| Formula | System | Theory | Remark | Result |
|---|---|---|---|---|
| wet-chemical oxidation of the Ge-Ge bond in a Ge(GeH₃)₂(OH)-GeH₃ cluster representing germanium by aqueous PAA (peracetic acid) | 3 additional explicit water molecules, 1 M etchant, single-step oxidation | r2SCAN-D4/SMD//B3LYP-D4 | this method missed its lab check; another saddle is lower in this method; ωB97M-V's barriers for Ge and SiGe are far above those from measured etch rates | log10 of the pseudo-first-order Eyring rate constant per bond in s⁻¹ at 25 °C and 1 mol/L etchant -1.2 |
| aqueous cleavage of the Si-O bond of Si(CH=CH2)(CH3)2-OSiH3 (a cluster model of a silylated oxide or low-k film) by HF | 3 additional explicit water molecules, 1 M etchant, associative mechanism | r2SCAN-D4/SMD//B3LYP-D4 | this method missed its lab check; the change with temperature is unreliable | log10 of the pseudo-first-order Eyring rate constant per bond in s⁻¹ at 80 °C and 1 mol/L etchant -2.6 |
| aqueous In-N scission with F⁻ as the etching species (In(OH)F(H₂O)-NHIn(OH)₂(H₂O) cluster for InN) | 3 extra explicit H2O, [etchant] = 1 M, incoming ligand coordinates to the metal first | ωB97M-V/SMD//B3LYP-D4 | this method missed its lab check; the change with temperature is unreliable; the metal has fewer neighbors than in many solids, so may react far more easily than its film; the metal may hold too few waters; ωB97M-V's barriers on metals are below measured ones; forms with a further bridge, which can be much lower, were left out | log10 of the pseudo-first-order Eyring rate constant per bond in s⁻¹ at 80 °C and 1 mol/L etchant 2.5 |
| the aqueous cleavage of the Ga-O bond of Ga(OH)2(H2O)-OGa(OH)2(H2O) (a cluster model of Ga2O3) by acetic acid | 3 further explicit waters, etchant at 1 mol/L, a path on which the metal first binds the new group | ωB97M-V/C-PCM//B3LYP-D4 | this method missed its lab check; the change with temperature is unreliable; the metal has fewer neighbors than in many solids, so may react far more easily than its film; the metal may hold too few waters; ωB97M-V's barriers on metals are below measured ones; forms with a further bridge, which can be much lower, were left out | log10 of the pseudo-first-order Eyring rate constant per bond in s⁻¹ at 80 °C and 1 mol/L etchant 4.1 |
| Si(SiH₃)(OH)₂-H + ClO⁻ reaction (aqueous Si-H oxidation, cluster model of Si) | multistep oxidation in 1 M etchant with 3 extra explicit solvent waters | ωB97M-V/C-PCM//B3LYP-D4 | this method missed its lab check; the change with temperature is unreliable; only the oxidant's O transfer was searched, and its Cl transfer may be much faster | log10 of the pseudo-first-order Eyring rate constant per bond in s⁻¹ at 80 °C and 1 mol/L etchant 2.1 |
| the aqueous cleavage of the In-P bond of In(OH)2(H2O)-PH2 (a cluster model of InP) by water | 3 further explicit waters, in pure water, hydrolysis | ωB97M-V/C-PCM//B3LYP-D4 | this method missed its lab check; the change with temperature is unreliable; the metal has fewer neighbors than in many solids, so may react far more easily than its film; the metal may hold too few waters; ωB97M-V's barriers on metals are below measured ones | base-10 logarithm of the per-bond Eyring rate (s⁻¹) in neat water at 80 °C -2.7; base-10 logarithm of the per-bond Eyring rate (s⁻¹) in neat water at 160 °C 0.1 |
| aqueous cleavage of the Si-Si bond of SiH₃-SiH₃ (a cluster model of silicon) by water | 2 additional explicit water molecules, pure water, direct pathway without an adduct | r2SCAN-D4/SMD//B3LYP-D4 | this method missed its lab check; the change with temperature is unreliable | base-10 logarithm of the per-bond Eyring rate (s⁻¹) in neat water at 80 °C -8.8; base-10 logarithm of the per-bond Eyring rate (s⁻¹) in neat water at 160 °C -6.2 |
| aqueous oxidation of the Si-Si bond of SiF₃-SiH₃ (a silicon cluster model) by peracetic acid with HF | 3 extra explicit H2O, preassociated etchant at 1 mol/L, multistep oxidation | PBE0-D3(BJ)/SMD//B3LYP-D4 | this method missed its lab check; the change with temperature is unreliable | base-10 logarithm of the per-bond Eyring rate in s⁻¹ at 80 °C and a pre-associated etchant concentration of 1 mol L⁻¹ 5.6 |
| H₃O⁺-mediated Sc–O bond hydrolysis in ScCl₂(H₂O)–OSc(OH)₂(H₂O) (Sc₂O₃ cluster model) in aqueous solution | 3 additional explicit water molecules, 1 M etchant, hydrolysis | LC-ωPBE-D3(BJ)/SMD//B3LYP-D4 | this method missed its lab check; the change with temperature is unreliable; the metal has fewer neighbors than in many solids, so may react far more easily than its film; the metal may hold too few waters; ωB97M-V's barriers on metals are below measured ones; forms with a further bridge, which can be much lower, were left out | log10 of the pseudo-first-order Eyring rate constant per bond in s⁻¹ at 80 °C and 1 mol/L etchant 4.3; log10 of the pseudo-first-order Eyring rate constant per bond in s⁻¹ at 160 °C and 1 mol/L etchant 5.7 |
| aqueous cleavage of the Si-H bond of SiH2(CH3)-H (a cluster model of hydrogen-rich SiC or SiCO) by water | 3 additional explicit water molecules, pure water, direct pathway without an adduct | LC-ωPBE-D3(BJ)/SMD//B3LYP-D4 | this method missed its lab check; the change with temperature is unreliable | base-10 logarithm of the per-bond Eyring rate (s⁻¹) in neat water at 80 °C -8.5; base-10 logarithm of the per-bond Eyring rate (s⁻¹) in neat water at 160 °C -6.0 |
| the aqueous cleavage of the Si-N bond of SiH3-NHSiH3 (a cluster model of hydrogen-rich nitride or polysilazane) by H3PO4 | 3 further explicit waters, etchant at 1 mol/L, associative path | ωB97M-V/C-PCM//B3LYP-D4 | this method missed its lab check; the change with temperature is unreliable; rough, as its top isn't a saddle; ωB97M-V's Si-N barriers are far below those from measured etch rates | log10 of the pseudo-first-order Eyring rate constant per bond in s⁻¹ at 80 °C and 1 mol/L etchant 2.6; log10 of the pseudo-first-order Eyring rate constant per bond in s⁻¹ at 160 °C and 1 mol/L etchant 2.7 |